Calculated properties

grossular (Al2Ca3O12Si3) / HSE06 hybrid DFT / calculated band gap 7.13 eV
GeSe2 (Fdd2, orthorhombic) / r2SCAN+rVV10 / shear modulus 13 GPa / Young's modulus 32 GPa; vs observed: GeSe2 (amorphous): shear modulus = 10 GPa, Young's modulus = 27.5 GPa